Relaxed structures from a DFT study of Cl on O's site next to Y on Zr's site in ZrO2 (P21/c); on the O site with 3 Zr at a mean 2.09 Å

They can include metastable forms, forms that only their symmetry keeps from distorting, and reference structures, such as a clean host or a free molecule. Many lattices were held, and may come from another functional. Learned potentials proposed many of the starting structures, and made any amorphous part.

A supercell with the defect (1 Cl, 95 O, 1 Y and 47 Zr atoms, charge +1, net moment 1 μB), relaxed in HSE06:
144
Lattice="-4.2917 -10.4497 -5.2508 4.2917 -10.4497 5.2508 -11.1685 5.2249 5.2802" pbc="T T T"
Zr -3.395 -10.236 -3.742
O -4.949 -9.094 -2.769
O -4.455 -11.768 -2.458
O -4.487 -6.561 -2.522
O -2.577 -14.782 -1.817
O -7.806 -9.555 -1.805
O -2.619 -9.546 -1.837
O -2.745 -4.512 -1.676
Zr -6.067 -10.664 -1.547
Zr -6.138 -5.525 -1.545
Zr -3.811 -13.289 -1.083
Zr -9.01 -8.068 -1.081
Zr -3.814 -8.061 -1.105
O -2.072 -17.44 -0.846
O -7.24 -12.177 -0.818
O -2.085 -12.176 -0.792
O -7.279 -6.989 -0.792
O -12.404 -6.947 -0.785
O -2.088 -6.933 -0.806
O -0.199 -19.554 -0.154
O -5.389 -14.415 -0.091
O -0.223 -14.409 -0.11
O -10.559 -9.176 -0.088
O -5.381 -9.183 -0.132
O -0.223 -9.203 -0.113
O -0.148 -4.069 -0.118
O -10.553 -3.955 -0.105
O -5.613 -4.038 -0.096
O -4.931 -11.723 0.135
O -10.087 -6.49 0.144
O -4.933 -6.512 0.109
O -3.284 -3.471 0.73
O -3.06 -13.952 0.812
O -8.225 -8.722 0.829
O -3.051 -8.723 0.793
O -13.352 -3.489 0.823
O -8.278 -3.464 0.856
Zr -1.346 -18.073 1.076
Zr -6.487 -12.832 1.105
Zr -1.355 -12.832 1.088
Zr -11.655 -7.614 1.132
Zr -6.504 -7.625 1.11
Zr -1.331 -7.632 1.113
Zr -11.632 -2.398 1.127
Y -1.346 -2.497 1.177
Zr -6.576 -2.389 1.173
Zr -4.275 -15.452 1.529
Zr 0.891 -15.491 1.473
Zr -4.26 -10.229 1.511
Zr 0.936 -10.243 1.509
Zr -4.269 -5.032 1.545
Zr 0.937 -5.026 1.542
Zr -9.396 -10.228 1.555
Zr -9.415 -5.021 1.552
Zr -4.248 0.225 1.557
O -2.546 -16.574 1.805
O -7.679 -11.334 1.846
O -2.545 -11.323 1.815
O -12.842 -6.097 1.845
O -7.681 -6.1 1.828
O -2.514 -6.101 1.816
O -7.7 -0.861 1.847
O -2.551 -0.8 1.796
O -0.705 -14.367 2.519
O -5.832 -14.32 2.519
O -10.958 -9.099 2.539
O -5.823 -9.107 2.507
O -0.633 -9.12 2.519
O -10.967 -3.886 2.536
O -5.83 -3.884 2.534
O -5.84 1.351 2.53
O -0.598 -3.968 2.6
O -5.364 -6.577 2.746
O -0.189 -6.603 2.744
O -5.361 -17.02 2.755
O -10.49 -11.79 2.758
O -5.351 -11.789 2.761
O -0.264 -11.82 2.756
O -10.519 -6.572 2.779
O -10.481 -1.37 2.774
O -5.378 -1.338 2.758
O -8.641 -14.788 3.428
O -3.531 -14.816 3.435
O -3.504 -9.559 3.421
O -3.472 -4.331 3.41
O 1.673 -9.703 3.493
O -8.653 -9.584 3.478
O -8.653 -4.379 3.481
O -8.648 0.897 3.453
Zr -6.923 -15.891 3.741
Cl 2.395 -12.757 3.746
Zr -12.06 -10.663 3.739
Zr -6.905 -10.65 3.738
Zr -1.811 -10.643 3.716
Zr -6.924 -5.452 3.745
Zr -1.751 -5.456 3.733
Zr -12.085 -5.439 3.749
Zr -6.927 -0.2 3.748
Zr -11.961 -0.3 3.776
Zr -4.671 -2.829 4.146
Zr -4.694 -13.281 4.16
Zr 0.044 -13.34 4.216
Zr -9.764 -13.239 4.171
Zr -9.83 -8.055 4.182
Zr 0.486 -8.083 4.156
Zr -4.681 -8.044 4.156
Zr -9.815 -2.863 4.191
Zr -9.827 2.406 4.18
O -8.086 -7.009 4.44
O -2.958 -6.961 4.45
O -8.084 -12.162 4.484
O -2.951 -12.206 4.452
O -8.098 -1.741 4.452
O -6.246 -9.16 5.145
O -1.093 -9.198 5.137
O -6.237 -3.951 5.143
O -10.995 4.041 5.296
O -0.682 -11.752 5.378
O -10.925 -11.698 5.384
O -5.782 -11.7 5.391
O -10.922 -6.501 5.415
O -5.764 -6.489 5.354
O -0.624 -6.509 5.364
O -10.918 -1.326 5.4
O -5.777 -1.253 5.379
O -3.907 -3.488 6.04
O -3.917 -8.719 6.057
O 1.219 -8.693 6.059
O -9.099 -3.432 6.123
O -9.094 1.771 6.098
O -9.094 -8.698 6.153
Zr -7.337 -2.366 6.338
Zr -7.345 -7.596 6.358
Zr -2.193 -7.624 6.351
Zr -5.058 -5.012 6.745
Zr -5.113 -10.2 6.784
O -8.397 -5.905 6.91
O -8.531 -11.317 7.111
O -3.363 -6.098 7.065
O -8.498 -0.853 7.074
O -6.67 -9.121 7.774
O -6.628 -3.844 7.759
O -6.157 -6.555 7.96
Zr -7.609 -5.247 8.886
